Computed values

PBEsol+D3(BJ) run on Ca2Au2Pb in P4/mbm, No. 127 finished: N(E) within ~0.2 eV of EF = 0.387 states/eV per atom